Computed values

Q: What does RPBE//rev-vdW-DF2 give for surface-bound MoBr2 on silicon-terminated Mo3Si(110) (remark: the same calculation in rev-vdW-DF2 missed its lab check)?
A: The formation energy (against Mo(s), HBr(g) and H2(g)) is -1.66 eV.

Task: estimate the r²SCAN result for an O_i-Zr_Hf pair in monoclinic HfO2 (charge 0, at a 3-fold site of O, C1 symmetry, local vibrational mode: the only one, mainly a stretch of O-O) (remark: its lab check passed, but had no case like this).
Answer: harmonic wavenumber 924 cm-1, harmonic wavenumber (¹⁸O in place of ¹⁶O at the defect's O) 898 cm-1 and harmonic wavenumber (¹⁸O in place of ¹⁶O at an O 1.48 Å from the defect's O) 898 cm-1